{"compound": "Sc2GaAlN4", "space_group": "C2/m", "method": "LDA", "directionally averaged hole effective mass (harmonic mean) [m₀]": 0.615}